Calculated properties

PbCdGeO5 (C2/c) by r2SCAN -> hull distance 27 meV per atom, cohesion energy 4.11 eV atom⁻¹, D_calc 7.26 g/cc, formation energy E_f calculated with spin–orbit coupling (SOC) -1.334 eV atom⁻¹
ordered TiGe0.25Si1.75 (No. 24) by r2SCAN -> incompressibility 146 GPa
FrTaSiS5 (No. 2) by r2SCAN+rVV10 -> Si–S nearest-neighbor distance 2.10 Å, Ta–S nearest-neighbor distance 2.32 Å, Fr–S nearest-neighbor distance 3.55 Å
ScAg3 (No. 59) by r2SCAN -> ħω_p 4.52 eV, vF,rms 5.65 ×10⁵ m/s, product of electrical resistivity ρ and carrier mean free path λ 14.5 ×10⁻¹⁶ Ω m², lowest plasma frequency ωp 3.67 eV, ħω_p (max) 5.04 eV, electrical resistivity times electron mean free path (ρ·λ) for transport along the best axis 11.7 ×10⁻¹⁶ Ω m²
YZnSi (P-6m2) by r2SCAN -> optical reflectivity R at 450 nm 39 %, optical reflectivity R at 550 nm 47 %, optical reflectivity R at 633 nm 50 %, optical reflectivity R at 650 nm 51 %
SrRhIrSn2 (No. 129) by r2SCAN -> imaginary part of the interband dielectric function at 0.5 eV 82, imaginary part of the interband dielectric function at 0.75 eV 42, imaginary part of the interband dielectric function at 1 eV 38, imaginary part of the interband dielectric function at 1.25 eV 28, imaginary part of the interband dielectric function at 1.5 eV 22, imaginary part of the interband dielectric function at 2 eV 12
Sr3PaTi2O9 (No. 164) by r2SCAN -> size of the spin moment per titanium atom with spin-orbit interaction included 0.33 μB, total spin magnetization with SOC 0.99 μB per formula unit
Ga2SeS2 (Cc) by r2SCAN shifted to the HSE06 gap -> theoretical energy difference ΔE (absorption onset minus band gap) 0.14 eV, direct-transition absorption onset at α = 10 × 10⁴ cm⁻¹ 3.74 eV, α at 589 nm (direct transitions only) 0.00 per μm, theoretical maximum power conversion efficiency of a 0.5 μm thick solar cell from direct absorption 6.3 %